Calculated properties

* FeNaRb2F6 (Fm-3m): r2SCAN lattice parameter a 8.422 Å [observed: a = 8.465 Å (cubic elpasolite)]
* CoNiSi4 (P4/mmm), (101) surface, 9.2 Å film: LDA workfunction 5.13 eV
* Sn2PbSSe2(10-10) (P-3m1), d_slab = 10.9 Å: HSE06 (remark: doubtful: the step to a band edge, which was taken from another method's bands, may not hold here) computed minimum direct band gap 0.651 eV
* CdZrO3 (cadmium zirconate) (R32): PW91 computed energy band gap 2.56 eV
* rocksalt potassium hydride(110), d_slab = 4.0 Å: HSE06 computed energy band gap 3.35 eV
* La2Ni4SiGe3 (Amm2): PET-OMat-S (machine-learned potential) atomic volume 17.2 Å^3/atom
* Al3As2P (Cmc21): r2SCAN+D3(BJ)-ATM (remark: doubtful) average electron effective mass 0.31 m_0
* ordered In0.8Al0.2P(100) (I-4), d_slab = 9.3 Å: PBE ionization potential 4.39 eV
* Sn4S5Se3 (P1): PBE+D3(BJ) lattice parameter a 3.728 Å, length of lattice vector b 6.453 Å, unit cell dimension c 12.38 Å
* Zn3Cd3TeS2Se3 (P31m): PET-OMAD-S (machine-learned potential) atomic volume 24.9 Å^3/atom
* Ti2MnCo (P4/mmm), (110) surface, 4.2 Å film: PBE (remark: doubtful) workfunction 4.02 eV
* HfTiO4 (P21212): PET-OMAD-S+D3(BJ) (machine-learned potential) atomic volume 10.9 Å^3/atom
* Ge (germanium) (Ia-3), (110) surface plane, 7.4-Å-thick slab passivated with hydrogen: PW91 EA 4.08 eV
* zinc-blende SiGe (F-43m), As substituting for Ge, 1 in 16: PBEsol (remark: doubtful) total magnetic moment per cell 0.001 μ_B, maximum local spin moment 0.000 μ_B
* ordered Ga0.5Al0.5As0.5Sb0.5 (P3m1), neutral point defect As_Sb, relative to the pure elements, supercell of 36 atoms: PBE (remark: doubtful: it includes the strain energy of another functional's geometry) ΔE_f -0.69 eV
* Nb2SrBa3O9 (P-3m1), point defect W_Nb, substitution level 1/4: PBE (remark: doubtful) total magnetic moment per cell 0.499 μ_B, maximum local spin moment 0.131 μ_B
* ordered W0.5Mo0.5(010) (Pmm2), d_slab = 11.1 Å: EAM (force field) surface energy γ 2.39 J m⁻²
* Zr2HfScN (Cmc2_1): PBE heat of formation -0.80 eV atom⁻¹
* ordered W0.5Mo0.5SSe (Pm): PBE+D3(BJ) min. optical phonon freq. at Γ (imag. as negative) 122.7 cm⁻¹
* AgCl (silver chloride), film, in (001) orientation,, ~11 Å thick: PBEsol lattice parameter a 3.850 Å, average nearest-neighbour interatomic distance 2.692 Å, height difference Δz between the highest and lowest atoms 8.349 Å
* alumotantite (aluminum tantalate), (010) surface plane, d_slab = 11.3 Å: PBE0@PBE computed minimum direct band gap 6.133 eV
* ordered In0.25Ga0.75Sb0.25P0.75 (R3m): WC heat of formation -0.22 eV atom⁻¹
* Na5Rb6CsO12 (Pmm2): PBEsol average electron effective mass 1.99 m_0
* PdPtSi2(010) (P2_1/m), d_slab = 7.1 Å: LDA surface energy γ 1.79 J m⁻²